## ZrPt2S2Te4 (space group P3m1), +2.25% biaxial strain in the (0001) plane, other dimensions held
HSE06 results
near-Fermi-level density of states (DOS, window half-width ≈ 0.2 eV): 0.307 states/eV per atom

## MgCrF₆ (space group R3̄, rhombohedral)
PBEsol+SOC results
near-Fermi-level density of states (DOS, window half-width ≈ 0.2 eV): 0.866 states/eV per atom
maximum site-projected spin moment: 1.899 μB
highest atom-resolved orbital moment mL in absolute value: 0.108 μB

## BaAu₃Ga (space group I4mm, tetragonal), fixed BaAu₃Si cell
HSE06 results
near-Fermi-level density of states (DOS, window half-width ≈ 0.2 eV): 0.412 states/eV per atom

## HfRuRhIn (space group F4̄3m, cubic)
rSCAN results
near-Fermi-level density of states (DOS, window half-width ≈ 0.2 eV): 0.118 states/eV per atom

## zinc silicon diarsenide (space group R3m, rhombohedral), under biaxial strain of +2% in the (112̄0) plane
HSE06 results
near-Fermi-level density of states (DOS, window half-width ≈ 0.2 eV): 0.054 states/eV per atom
strain energy Es: 6.971 meV atom⁻¹
mean in-plane stress (negative in compression): 2.456 GPa

## Cu₇Ge (space group Fm3̄m, cubic)
WC results
near-Fermi-level density of states (DOS, window half-width ≈ 0.2 eV): 0.275 states/eV per atom

## V₅Mo (space group P4/mmm, tetragonal)
r²SCAN+SOC results
near-Fermi-level density of states (DOS, window half-width ≈ 0.2 eV): 1.409 states/eV per atom

## elemental gallium (space group Cmcm, orthorhombic)
MS-PBEl results
near-Fermi-level density of states (DOS, window half-width ≈ 0.2 eV): 0.353 states/eV per atom
Fermi velocity averaged over the Fermi surface: 14.10 10⁵ m/s